Computed values

Crystal  Symmetry  Theory  Electronic DOS in a window of about ±0.2 eV centered on the Fermi energy [states/eV per atom]
Ti4ZnInO2  P-6m2  WC  0.699